Simulation summary

Ba3Pd4As4 (space group Pmmm) by r²SCAN => elastic constant (C11) 123 GPa, elastic constant (C12) 47.4 GPa, elastic constant (C13) 68.6 GPa, elastic constant (C22) 101 GPa, elastic constant (C23) 44.9 GPa, elastic constant (C33) 132 GPa